Relaxed structures from a DFT study of N on O's site in MgZnO2 (Pmc21)

They can include metastable forms and reference structures, such as a clean host or a free molecule. Learned potentials proposed many of the starting structures, and made any amorphous part.

A periodic cell (Mg16NO31Zn16, charge +4, atomic moments summing to 0.8 μB), relaxed in r2SCAN with forces of up to 0.51 eV/Å left:
64
Lattice="-6.5291 5.614 5.1527 -6.5291 5.614 -5.1527 -6.5291 -5.614 5.1527" pbc="T T T"
O -6.288 4.85 -4.34
Mg -9.78 4.653 -2.57
Mg -6.487 4.52 -2.256
O -8.191 3.735 -1.958
O -9.749 6.516 -1.996
O -4.804 3.7 -1.929
Zn -11.402 4.211 -0.057
Mg -9.61 0.813 0.019
Mg -6.514 0.99 0.033
Mg -3.302 0.977 -0.007
Zn -8.176 3.714 0.02
Mg -13.058 6.626 0.038
Mg -9.75 6.598 -0.05
Zn -11.244 9.254 -0.009
Zn -4.841 3.71 0.052
O -6.521 4.679 0.503
O -4.898 1.865 0.643
O -13.083 4.705 0.616
O -9.748 4.732 0.623
O -11.393 7.443 0.617
O -8.168 1.873 0.652
N -12.47 0.506 0.987
O -12.781 0.873 2.32
Zn -14.835 1.954 2.432
Mg -6.496 4.577 2.544
Mg -9.737 -0.995 2.617
Mg -6.53 -0.953 2.583
Zn -8.069 1.86 2.618
Zn -4.891 1.85 2.602
Mg -16.327 4.658 2.631
Mg -13.062 4.679 2.591
Mg -9.753 4.674 2.584
Zn -11.45 7.45 2.605
Zn -14.669 7.474 2.628
Zn -11.264 1.944 3.09
O -14.672 3.734 3.14
O -11.412 3.794 3.149
O -8.091 -1.934 3.23
O -4.915 -1.936 3.249
O -9.715 0.884 3.2
O -6.489 0.889 3.238
O -4.888 3.739 3.217
O -8.128 3.758 3.206
O -13.071 6.529 3.217
O -9.808 6.511 3.191
O -16.327 6.534 3.257
Mg -6.746 -3.938 4.529
Zn -8.325 3.693 5.122
Zn -14.612 3.763 5.106
Zn -8.271 -1.72 5.197
Mg -9.71 0.949 5.181
Zn -11.439 3.888 5.164
O -8.24 -3.637 5.65
O -11.361 1.932 5.572
O -14.692 1.902 5.656
O -9.843 -0.847 5.841
Mg -13.034 0.985 5.807
O -8.135 1.914 5.798
O -16.256 4.64 5.807
O -13.055 4.73 5.784
O -9.781 4.731 5.782
Zn -14.948 1.946 7.576
Zn -11.224 1.91 7.598
O -13.026 0.971 7.91

A periodic cell (Mg16NO31Zn16, charge +2, atomic moments summing to 0.8 μB), relaxed in r2SCAN with forces of up to 0.15 eV/Å left:
64
Lattice="-6.5291 5.614 5.1527 -6.5291 5.614 -5.1527 -6.5291 -5.614 5.1527" pbc="T T T"
Mg -6.524 4.445 -2.788
O -8.197 3.668 -2.123
O -4.855 3.663 -2.124
O -9.764 6.541 -1.979
O -6.526 5.595 -0.767
Zn -8.403 3.621 -0.219
Zn -4.659 3.622 -0.219
Mg -6.529 0.964 0.031
Mg -9.762 6.571 -0.011
Zn -11.272 9.266 0.046
Mg -9.799 0.948 0.07
Mg -3.259 0.949 0.076
Zn -11.445 3.78 0.085
O -13.059 10.293 0.311
O -11.442 1.874 0.631
O -8.154 1.91 0.587
O -4.904 1.911 0.586
O -9.736 4.705 0.612
O -11.422 7.416 0.583
O -13.059 4.718 0.652
Mg -6.529 -0.955 2.614
Mg -9.767 -0.936 2.569
Mg -3.288 -0.933 2.569
Zn -11.443 1.87 2.636
Zn -8.164 1.863 2.581
Zn -4.893 1.863 2.581
Mg -16.333 4.646 2.589
Mg -9.786 4.644 2.59
Mg -13.058 4.656 2.612
Zn -14.688 7.358 2.553
Zn -11.427 7.354 2.552
Zn -14.658 1.878 2.654
N -13.059 0.695 3.191
O -9.819 0.922 3.175
O -6.529 0.928 3.159
O -11.428 3.743 3.17
O -8.205 3.713 3.197
O -4.855 3.714 3.197
O -14.691 3.753 3.174
O -13.058 6.512 3.222
O -8.167 -1.822 3.26
O -4.889 -1.82 3.258
Mg -6.53 4.598 3.338
O -16.306 6.49 3.261
O -9.811 6.486 3.267
Mg -6.53 -4.567 5.119
Mg -6.531 0.941 5.125
Mg -9.828 0.956 5.142
Zn -11.449 3.784 5.148
Zn -8.144 -1.837 5.241
Zn -8.316 3.652 5.199
Zn -14.669 3.788 5.151
O -8.168 1.802 5.736
O -8.144 -3.741 5.793
O -9.853 -0.91 5.764
O -16.296 4.711 5.781
O -13.058 4.71 5.797
O -9.822 4.708 5.781
Mg -13.062 1.164 5.946
O -14.789 1.961 5.864
O -11.334 1.957 5.861
Zn -14.854 1.953 7.849
Zn -11.267 1.955 7.846
O -13.06 0.919 8.113

A periodic cell (Mg40NO79Zn40, charge -1), relaxed in r2SCAN:
160
Lattice="13.0582 0 0 6.5291 5.614 -10.3053 6.5291 11.228 5.1527" pbc="T T T"
Mg 6.527 4.629 -7.738
Mg 9.778 4.67 -7.715
Mg 13.057 4.661 -7.719
Mg 16.337 4.671 -7.716
Zn 8.095 7.447 -7.706
Zn 11.428 7.493 -7.73
Zn 14.688 7.493 -7.73
Zn 18.019 7.451 -7.705
Mg 19.587 10.239 -7.727
Mg 9.8 10.274 -7.732
Mg 13.058 10.278 -7.721
Mg 16.315 10.275 -7.73
N 6.527 6.513 -7.169
O 9.831 6.542 -7.131
O 13.058 6.533 -7.126
O 16.285 6.542 -7.13
O 11.433 9.378 -7.134
O 14.682 9.378 -7.134
O 17.928 9.397 -7.137
O 21.246 9.395 -7.138
O 16.321 12.149 -7.118
O 19.588 12.131 -7.121
O 22.853 12.148 -7.119
O 13.058 12.15 -7.119
Zn 4.915 3.756 -5.161
Zn 8.138 3.755 -5.159
Mg 6.528 6.564 -5.181
Mg 9.777 6.58 -5.168
Mg 13.056 6.573 -5.158
Mg 16.338 6.581 -5.167
Zn 8.151 9.335 -5.164
Zn 17.962 9.334 -5.164
Zn 11.413 3.749 -5.143
Zn 14.701 3.752 -5.144
Zn 11.415 9.356 -5.145
Zn 14.694 9.356 -5.145
Mg 13.058 12.173 -5.146
Mg 16.331 12.164 -5.145
Mg 19.588 12.165 -5.149
Mg 22.843 12.165 -5.148
Zn 14.701 14.957 -5.134
Zn 17.955 14.964 -5.134
Zn 21.218 14.964 -5.135
Zn 24.472 14.958 -5.137
O 9.782 4.704 -4.553
O 13.057 4.7 -4.556
O 16.332 4.705 -4.553
O 11.422 7.473 -4.561
O 14.691 7.472 -4.562
O 11.418 13.064 -4.563
O 14.698 13.064 -4.562
O 17.959 13.077 -4.555
O 21.216 13.078 -4.555
O 13.057 15.872 -4.582
O 6.527 4.685 -4.503
O 8.164 7.476 -4.518
O 17.951 7.476 -4.516
O 9.786 10.3 -4.531
O 13.055 10.301 -4.542
O 16.326 10.299 -4.532
O 19.586 10.303 -4.533
O 16.329 15.921 -4.542
O 19.587 15.922 -4.542
O 22.844 15.921 -4.543
Zn 4.9 1.874 -2.572
Zn 8.162 1.873 -2.571
Mg 9.788 4.667 -2.581
Mg 13.057 4.663 -2.581
Mg 16.326 4.667 -2.581
Zn 8.151 7.486 -2.552
Zn 11.416 7.478 -2.577
Zn 14.692 7.478 -2.579
Zn 17.963 7.486 -2.551
Mg 9.783 10.26 -2.562
Mg 13.057 10.255 -2.572
Mg 16.331 10.26 -2.563
Mg 19.587 10.272 -2.566
Zn 11.418 13.064 -2.571
Zn 14.7 13.067 -2.569
Zn 17.961 13.095 -2.56
Zn 21.223 13.096 -2.561
Zn 11.437 1.869 -2.532
Zn 14.682 1.869 -2.53
Mg 6.529 4.664 -2.55
O 4.893 3.755 -1.982
O 8.165 3.754 -1.981
O 11.422 3.769 -1.999
O 14.693 3.77 -1.999
O 9.791 6.533 -1.957
O 13.055 6.536 -1.972
O 16.32 6.535 -1.959
O 8.153 9.371 -1.954
O 11.422 9.36 -1.98
O 14.693 9.36 -1.981
O 17.963 9.372 -1.954
O 9.782 12.127 -1.953
O 13.059 12.121 -1.968
O 16.338 12.128 -1.955
O 11.411 14.929 -1.991
O 14.702 14.932 -1.989
O 17.952 14.978 -1.983
O 21.222 14.979 -1.984
O 6.528 6.53 -1.934
O 19.591 12.143 -1.947
Mg 3.276 0.957 0.009
Mg 6.53 0.952 0
Mg 9.784 0.958 0.009
Zn 4.899 3.751 0.005
Zn 8.167 3.75 0.006
Zn 11.424 3.754 0
Zn 14.699 3.753 0.001
Mg 6.53 6.576 0.027
Mg 9.792 6.58 0.01
Mg 13.059 6.571 0.002
Mg 16.326 6.58 0.008
Zn 8.154 9.372 0.032
Zn 11.427 9.358 0.01
Zn 14.694 9.358 0.008
Zn 17.966 9.371 0.032
Mg 9.792 12.188 0.021
Mg 13.059 12.182 0.004
Mg 16.326 12.188 0.019
Mg 19.589 12.192 0.028
Mg 13.058 0.963 0.126
O 1.675 1.891 0.553
O 4.912 1.869 0.582
O 8.149 1.868 0.582
O 11.384 1.892 0.554
O 3.278 4.715 0.604
O 6.532 4.703 0.615
O 9.786 4.714 0.605
O 13.061 4.707 0.6
O 8.162 7.485 0.605
O 11.428 7.478 0.596
O 14.69 7.478 0.594
O 17.956 7.484 0.604
O 9.8 10.312 0.619
O 13.06 10.308 0.612
O 16.319 10.312 0.618
O 11.43 13.09 0.592
O 14.689 13.089 0.592
O 17.955 13.094 0.614
O 21.221 13.097 0.615
O 19.589 10.326 0.653
Zn 4.895 7.49 2.594
Zn 8.164 7.491 2.595
Zn 11.433 7.47 2.587
Zn 14.685 7.471 2.584
Mg 6.529 10.293 2.637
Mg 9.802 10.271 2.59
Mg 13.058 10.267 2.584
Mg 16.315 10.271 2.59
O 8.171 9.369 3.175
O 11.431 9.357 3.176
O 14.686 9.357 3.175
O 17.945 9.368 3.173
O 9.804 12.141 3.182
O 13.059 12.139 3.18
O 16.314 12.141 3.183
O 19.588 12.156 3.252

A periodic cell (Mg40NO79Zn40, charge +1, atomic moments summing to 1.6 μB), relaxed in r2SCAN:
160
Lattice="13.0582 0 0 6.5291 5.614 -10.3053 6.5291 11.228 5.1527" pbc="T T T"
Mg 6.534 4.511 -7.709
Mg 9.791 4.647 -7.728
Mg 13.059 4.657 -7.73
Mg 16.329 4.651 -7.728
Zn 8.191 7.547 -7.748
Zn 11.43 7.495 -7.728
Zn 14.687 7.495 -7.727
Zn 17.937 7.552 -7.744
Mg 9.805 10.3 -7.73
Mg 13.056 10.277 -7.735
Mg 16.305 10.302 -7.73
Mg 19.584 10.305 -7.727
N 6.53 6.568 -7.228
O 9.764 6.545 -7.132
O 13.058 6.54 -7.127
O 16.357 6.548 -7.133
O 11.422 9.367 -7.142
O 14.689 9.367 -7.141
O 17.944 9.396 -7.14
O 21.223 9.389 -7.14
O 13.053 12.144 -7.125
O 16.311 12.162 -7.121
O 19.583 12.162 -7.118
O 22.853 12.16 -7.122
Zn 11.432 3.747 -5.153
Zn 14.684 3.746 -5.153
Mg 13.057 12.187 -5.152
Zn 14.691 14.971 -5.153
Zn 24.478 14.973 -5.152
Zn 4.876 3.718 -5.128
Zn 8.183 3.716 -5.126
Mg 9.796 6.565 -5.144
Mg 13.057 6.57 -5.147
Mg 16.318 6.566 -5.145
Zn 8.159 9.374 -5.14
Zn 11.424 9.363 -5.146
Zn 14.682 9.362 -5.146
Zn 17.946 9.374 -5.141
Mg 16.321 12.194 -5.148
Mg 19.585 12.198 -5.145
Mg 22.85 12.194 -5.149
Zn 17.951 14.975 -5.148
Zn 21.216 14.976 -5.148
Mg 6.528 6.526 -5.02
O 8.155 7.475 -4.587
O 11.422 7.476 -4.575
O 14.692 7.476 -4.573
O 17.959 7.473 -4.586
O 9.791 10.314 -4.551
O 19.583 10.313 -4.556
O 11.428 13.096 -4.558
O 14.686 13.095 -4.557
O 17.952 13.096 -4.555
O 21.221 13.096 -4.555
O 6.529 4.656 -4.539
O 9.796 4.699 -4.548
O 13.059 4.701 -4.548
O 16.32 4.699 -4.549
O 13.053 10.312 -4.547
O 16.317 10.314 -4.55
O 13.056 15.931 -4.511
O 16.314 15.928 -4.541
O 19.585 15.927 -4.545
O 22.856 15.928 -4.542
Zn 4.898 1.856 -2.564
Zn 8.167 1.856 -2.564
Zn 11.432 1.87 -2.581
Zn 14.693 1.868 -2.581
Mg 6.529 4.627 -2.559
Mg 9.794 4.654 -2.575
Mg 13.058 4.658 -2.579
Mg 16.321 4.654 -2.575
Zn 8.164 7.489 -2.571
Zn 11.423 7.488 -2.579
Zn 14.683 7.487 -2.578
Zn 17.943 7.488 -2.571
Mg 9.792 10.268 -2.574
Mg 13.058 10.267 -2.571
Mg 16.324 10.267 -2.573
Mg 19.587 10.279 -2.577
Zn 11.417 13.06 -2.571
Zn 14.706 13.058 -2.569
Zn 17.961 13.102 -2.565
Zn 21.225 13.103 -2.565
O 4.889 3.742 -1.982
O 8.168 3.742 -1.982
O 14.688 3.75 -1.984
O 11.428 3.751 -1.985
O 6.526 6.521 -2.008
O 9.789 6.531 -1.985
O 13.054 6.531 -1.98
O 16.32 6.53 -1.984
O 8.158 9.362 -1.998
O 11.424 9.365 -1.988
O 14.692 9.364 -1.987
O 17.959 9.361 -1.997
O 9.786 12.134 -1.966
O 13.06 12.139 -1.965
O 16.337 12.134 -1.966
O 19.592 12.149 -1.976
O 11.405 14.946 -1.967
O 14.717 14.942 -1.964
O 17.956 14.992 -1.987
O 21.222 14.993 -1.987
Mg 3.269 0.947 -0.003
Mg 9.791 0.95 -0.002
Mg 13.056 0.949 -0.005
Mg 6.53 0.954 0.006
Zn 4.895 3.745 0.004
Zn 8.168 3.745 0.004
Zn 11.428 3.766 -0.007
Zn 14.689 3.766 -0.007
Mg 6.529 6.569 -0.019
Mg 9.794 6.578 -0.006
Mg 13.058 6.579 -0.005
Mg 16.322 6.577 -0.006
Zn 8.165 9.36 -0.001
Zn 11.43 9.358 0.006
Zn 14.697 9.358 0.007
Zn 17.962 9.36 0
Mg 9.791 12.177 0.006
Mg 13.061 12.175 0.009
Mg 16.333 12.177 0.006
Mg 19.591 12.188 -0.006
O 1.63 1.871 0.599
O 4.892 1.86 0.598
O 8.167 1.86 0.599
O 11.428 1.873 0.597
O 3.263 4.699 0.603
O 6.53 4.695 0.594
O 9.796 4.702 0.604
O 13.059 4.701 0.607
O 8.157 7.474 0.578
O 11.425 7.474 0.589
O 14.692 7.474 0.59
O 17.959 7.473 0.579
O 9.793 10.306 0.605
O 13.062 10.304 0.609
O 16.332 10.305 0.605
O 19.592 10.315 0.596
O 11.425 13.072 0.601
O 14.698 13.07 0.602
O 17.961 13.094 0.587
O 21.221 13.094 0.588
Zn 4.9 7.491 2.572
Zn 8.147 7.49 2.571
Zn 11.418 7.495 2.58
Zn 14.688 7.495 2.58
Mg 6.529 10.276 2.567
Mg 9.789 10.269 2.577
Mg 13.058 10.271 2.581
Mg 16.328 10.27 2.577
O 8.153 9.37 3.171
O 11.422 9.374 3.17
O 14.694 9.374 3.17
O 17.963 9.371 3.171
O 9.788 12.143 3.186
O 13.061 12.144 3.19
O 16.335 12.143 3.186
O 19.59 12.145 3.186

A periodic cell (Mg40NO79Zn40, charge +3, atomic moments summing to 1.5 μB), relaxed in r2SCAN:
160
Lattice="13.0582 0 0 6.5291 5.614 -10.3053 6.5291 11.228 5.1527" pbc="T T T"
O 6.527 5.588 -8.624
Zn 8.416 7.642 -7.803
Zn 17.694 7.644 -7.801
Mg 13.056 10.291 -7.797
Mg 9.801 4.648 -7.709
Mg 16.313 4.65 -7.709
Mg 13.056 4.665 -7.706
N 6.526 6.455 -7.681
Zn 11.459 7.506 -7.734
Zn 14.643 7.505 -7.735
Mg 9.818 10.333 -7.73
Mg 16.291 10.333 -7.731
Mg 19.584 10.313 -7.724
O 11.43 9.386 -7.166
O 14.679 9.384 -7.166
O 9.806 6.526 -7.122
O 13.052 6.537 -7.119
O 16.302 6.528 -7.122
O 17.939 9.412 -7.144
O 21.228 9.411 -7.145
O 13.061 12.152 -7.149
O 16.294 12.194 -7.122
O 19.587 12.169 -7.108
O 22.882 12.194 -7.124
Mg 6.527 4.415 -6.808
Zn 15.061 14.777 -5.289
Zn 24.115 14.777 -5.289
Zn 11.463 3.744 -5.156
Zn 14.653 3.744 -5.157
Zn 11.449 9.368 -5.168
Zn 14.664 9.366 -5.167
Mg 9.777 12.14 -5.151
Mg 13.059 12.179 -5.183
Mg 9.826 6.582 -5.147
Mg 13.057 6.582 -5.149
Mg 16.29 6.582 -5.148
Zn 8.16 9.371 -5.145
Zn 17.948 9.37 -5.144
Mg 16.34 12.141 -5.149
Mg 19.588 12.2 -5.139
Zn 18.006 14.975 -5.139
Zn 21.168 14.974 -5.134
Zn 4.681 3.626 -5.028
Zn 8.375 3.627 -5.029
O 6.528 4.638 -4.755
O 8.2 7.488 -4.578
O 11.438 7.496 -4.568
O 14.677 7.495 -4.567
O 17.916 7.488 -4.578
O 9.801 10.292 -4.561
O 13.057 10.334 -4.55
O 16.31 10.293 -4.559
O 19.584 10.313 -4.571
O 11.428 13.079 -4.556
O 14.69 13.08 -4.555
O 17.94 13.101 -4.563
O 21.236 13.099 -4.562
O 9.852 4.728 -4.511
O 13.058 4.715 -4.549
O 16.263 4.729 -4.51
O 19.586 15.947 -4.521
O 16.325 15.954 -4.526
O 22.85 15.953 -4.526
Mg 6.529 6.586 -4.436
Zn 11.427 1.864 -2.603
Zn 14.692 1.866 -2.601
Mg 6.529 4.5 -2.632
Mg 13.058 4.668 -2.585
Zn 8.299 7.53 -2.556
Zn 11.468 7.498 -2.582
Zn 14.663 7.498 -2.581
Zn 17.828 7.535 -2.555
Mg 9.806 10.265 -2.589
Mg 13.059 10.276 -2.58
Mg 16.312 10.268 -2.588
Mg 19.588 10.286 -2.602
Zn 11.411 13.054 -2.559
Zn 14.707 13.056 -2.558
Zn 17.961 13.102 -2.567
Zn 21.225 13.101 -2.567
Zn 4.882 1.807 -2.548
Zn 8.176 1.804 -2.549
Mg 9.828 4.66 -2.546
Mg 16.288 4.663 -2.546
O 6.531 6.478 -2.284
O 4.87 3.72 -2.032
O 8.187 3.718 -2.031
O 11.448 3.734 -1.988
O 14.668 3.735 -1.988
O 9.837 6.527 -1.961
O 13.063 6.525 -1.958
O 16.29 6.529 -1.959
O 8.156 9.376 -2.014
O 11.432 9.37 -1.99
O 14.688 9.371 -1.988
O 17.961 9.379 -2.011
O 9.782 12.126 -1.983
O 16.339 12.129 -1.984
O 19.591 12.148 -1.993
O 13.059 12.155 -1.964
O 17.959 14.983 -1.984
O 21.213 14.984 -1.985
O 11.332 14.908 -1.885
O 14.78 14.909 -1.885
Mg 6.531 6.559 -0.184
Mg 3.28 0.971 -0.031
Mg 6.526 0.967 0.01
Mg 9.774 0.971 -0.03
Mg 13.055 1.285 -0.047
Zn 4.887 3.75 -0.017
Zn 8.165 3.749 -0.015
Zn 11.4 3.85 -0.022
Zn 14.709 3.847 -0.021
Mg 9.803 6.6 0.005
Mg 13.06 6.594 0.011
Mg 16.317 6.599 0.007
Zn 8.149 9.375 -0.028
Zn 11.436 9.354 -0.006
Zn 14.688 9.352 -0.004
Zn 17.971 9.374 -0.023
Mg 9.772 12.143 -0.016
Mg 13.059 12.144 0.012
Mg 16.347 12.144 -0.017
Mg 19.589 12.19 -0.028
O 6.527 4.722 0.514
O 8.124 7.473 0.503
O 17.996 7.473 0.505
O 1.691 1.948 0.568
O 4.893 1.875 0.584
O 8.161 1.874 0.584
O 11.363 1.949 0.57
O 3.286 4.729 0.603
O 9.766 4.731 0.603
O 13.055 4.712 0.614
O 11.427 7.482 0.609
O 14.694 7.482 0.61
O 9.783 10.283 0.582
O 13.062 10.288 0.618
O 16.338 10.284 0.584
O 19.589 10.325 0.6
O 11.413 13.014 0.616
O 14.706 13.014 0.616
O 17.957 13.087 0.578
O 21.22 13.088 0.578
Zn 4.931 7.463 2.491
Zn 8.134 7.465 2.488
Mg 9.801 10.27 2.531
Mg 16.316 10.269 2.533
Zn 11.427 7.501 2.59
Zn 14.689 7.501 2.591
Mg 6.53 10.287 2.555
Mg 13.059 10.258 2.584
O 8.151 9.364 3.159
O 11.411 9.382 3.19
O 14.706 9.382 3.193
O 17.968 9.364 3.16
O 9.764 12.119 3.171
O 13.057 12.13 3.197
O 16.352 12.119 3.172
O 19.588 12.125 3.228

A periodic cell (Mg40NO79Zn40, atomic moments summing to 0.7 μB), relaxed in r2SCAN with forces of up to 0.12 eV/Å left:
160
Lattice="13.0582 0 0 6.5291 5.614 -10.3053 6.5291 11.228 5.1527" pbc="T T T"
Mg 6.529 4.573 -7.69
Mg 9.791 4.667 -7.726
Mg 13.058 4.664 -7.729
Mg 16.325 4.667 -7.725
Zn 8.156 7.501 -7.737
Zn 11.432 7.498 -7.737
Zn 14.685 7.495 -7.733
Zn 17.962 7.5 -7.734
Mg 9.804 10.289 -7.735
Mg 13.058 10.281 -7.734
Mg 16.311 10.288 -7.734
Mg 19.586 10.267 -7.727
N 6.531 6.574 -7.215
O 9.812 6.546 -7.139
O 13.057 6.538 -7.131
O 16.306 6.545 -7.138
O 11.431 9.379 -7.141
O 14.684 9.378 -7.14
O 17.932 9.393 -7.142
O 21.241 9.393 -7.143
O 19.584 12.145 -7.127
O 13.055 12.152 -7.128
O 16.311 12.158 -7.125
O 22.856 12.158 -7.125
Zn 11.427 3.751 -5.156
Zn 14.688 3.751 -5.156
Mg 9.795 6.574 -5.171
Mg 13.057 6.573 -5.16
Mg 16.318 6.574 -5.17
Zn 8.159 9.358 -5.158
Zn 17.951 9.359 -5.157
Mg 13.058 12.179 -5.156
Mg 16.322 12.181 -5.152
Mg 19.587 12.18 -5.155
Mg 22.85 12.181 -5.153
Zn 4.878 3.732 -5.142
Zn 8.175 3.734 -5.142
Mg 6.527 6.53 -5.112
Zn 11.422 9.36 -5.15
Zn 14.687 9.36 -5.149
Zn 14.689 14.972 -5.143
Zn 17.95 14.968 -5.149
Zn 21.215 14.968 -5.148
Zn 24.479 14.972 -5.14
O 9.794 4.704 -4.551
O 13.057 4.701 -4.551
O 16.319 4.704 -4.551
O 8.152 7.466 -4.574
O 11.424 7.477 -4.567
O 14.69 7.477 -4.567
O 17.961 7.467 -4.573
O 11.428 13.086 -4.561
O 14.687 13.087 -4.56
O 17.955 13.085 -4.56
O 21.219 13.085 -4.561
O 19.583 15.921 -4.55
O 6.526 4.666 -4.538
O 9.79 10.308 -4.545
O 13.055 10.31 -4.545
O 16.32 10.308 -4.545
O 19.585 10.306 -4.549
O 13.056 15.922 -4.515
O 16.32 15.922 -4.548
O 22.848 15.921 -4.547
Zn 4.901 1.863 -2.567
Zn 8.168 1.864 -2.567
Zn 11.433 1.87 -2.563
Zn 14.693 1.87 -2.563
Mg 6.528 4.641 -2.565
Mg 9.796 4.662 -2.579
Mg 13.057 4.661 -2.579
Mg 16.318 4.662 -2.578
Zn 8.157 7.484 -2.581
Zn 11.421 7.484 -2.58
Zn 14.683 7.484 -2.58
Zn 17.948 7.484 -2.581
Mg 9.79 10.263 -2.574
Mg 13.058 10.263 -2.573
Mg 16.326 10.264 -2.574
Mg 19.587 10.273 -2.578
Zn 11.415 13.061 -2.571
Zn 14.706 13.063 -2.57
Zn 17.962 13.097 -2.568
Zn 21.222 13.097 -2.569
O 4.889 3.75 -1.991
O 8.168 3.75 -1.991
O 11.426 3.757 -1.991
O 14.689 3.757 -1.991
O 6.524 6.525 -1.99
O 9.787 6.536 -1.978
O 13.053 6.534 -1.974
O 16.319 6.536 -1.978
O 8.156 9.36 -1.988
O 11.424 9.363 -1.984
O 14.692 9.364 -1.984
O 17.959 9.361 -1.989
O 9.783 12.128 -1.963
O 13.06 12.135 -1.969
O 16.339 12.13 -1.964
O 19.591 12.143 -1.968
O 11.404 14.939 -1.978
O 14.712 14.94 -1.978
O 17.955 14.982 -1.992
O 21.219 14.982 -1.992
Mg 3.275 0.953 0.002
Mg 6.531 0.951 -0.002
Mg 9.786 0.953 0.003
Mg 13.06 0.964 0.029
Zn 4.899 3.749 0
Zn 8.166 3.748 -0.001
Zn 11.425 3.756 -0.001
Zn 14.698 3.756 0
Mg 6.529 6.572 -0.012
Mg 9.792 6.578 -0.004
Mg 13.058 6.57 0
Mg 16.325 6.578 -0.004
Zn 8.164 9.361 0.003
Zn 11.43 9.359 0.007
Zn 14.697 9.359 0.007
Zn 17.963 9.361 0.002
Mg 9.79 12.18 0.009
Mg 13.06 12.178 0.005
Mg 16.33 12.18 0.008
Mg 19.59 12.19 0.004
O 1.653 1.876 0.568
O 4.905 1.867 0.579
O 8.156 1.867 0.581
O 11.409 1.876 0.571
O 3.273 4.708 0.598
O 6.532 4.702 0.597
O 9.791 4.708 0.598
O 13.061 4.698 0.603
O 8.157 7.479 0.585
O 11.426 7.476 0.587
O 14.691 7.476 0.587
O 17.96 7.479 0.585
O 9.795 10.306 0.608
O 13.063 10.306 0.607
O 16.331 10.307 0.608
O 19.592 10.316 0.606
O 11.426 13.08 0.595
O 14.694 13.081 0.595
O 17.958 13.096 0.596
O 21.221 13.096 0.596
Zn 4.897 7.493 2.577
Zn 8.153 7.493 2.576
Zn 11.422 7.48 2.579
Zn 14.686 7.481 2.578
Mg 6.529 10.281 2.579
Mg 9.792 10.269 2.581
Mg 13.058 10.267 2.579
Mg 16.324 10.269 2.581
O 8.155 9.373 3.174
O 11.424 9.363 3.166
O 14.691 9.364 3.166
O 17.96 9.373 3.175
O 9.796 12.141 3.181
O 13.062 12.14 3.179
O 16.328 12.141 3.182
O 19.591 12.146 3.203
